TaSrNO2 in #108, C_N defect, 1 out of 8 / HSE06 hybrid DFT / computed E_LUMO − E_HOMO: 1.243 eV / net spin magnetization integrated over the cell: 1 μB / maximum local spin moment: 0.464 μB